DFT results

Crystal & System & Theory & Remark & one-third of the trace of the ¹H hyperfine tensor [MHz] & Principal ¹H hyperfine coupling constant of least magnitude [MHz] & Principal hyperfine parameter A$_{ii}$ of ¹H (second largest in magnitude) [MHz] & Largest-magnitude eigenvalue of the ¹H hyperfine matrix [MHz] \\
\hline
InGaZnO$_4$ in a low-density amorphous state at 5.24 g/cm³ & H atom (neighbours Ga at 1.64 Å (which has 3 O), Ga at 1.84 Å (3 O); nearest O at 2.65 and 2.74 Å) at an O vacancy holding one H (charge 0; as H on metal; the missing O was bonded to 2 Ga and 1 Zn; nearest metals Ga at 1.8 Å, Ga at 1.8 Å, In at 3.0 Å, Zn at 3.1 Å and Zn at 4.0 Å) & HSE06 on r²SCAN geometries & not checked against measurements; a learned potential made the glass; this form is never the stable one in HSE06 & 23.6 & 20.5 & 21.6 & 28.8 \\
amorphous InGaZnO_x (In/Ga/Zn molar ratio 1/3/6) & H atom (neighbours Zn at 1.62 Å (which has 3 O), Zn at 1.92 Å (4 O); nearest O at 2.50 and 2.64 Å) at an O vacancy with one H 2.4 Å away (charge 0; as H on metal; the missing O was bonded to 1 Ga and 2 Zn; the metals nearest to the vacant site are Zn at 1.6 Å, Ga at 1.8 Å, Ga at 2.7 Å, Zn at 2.9 Å and Zn at 3.4 Å) & LAK on r²SCAN geometries & not checked against measurements; a learned potential made the glass; this form is never the stable one in HSE06 & 37.1 & 34.5 & 35.3 & 41.5 \\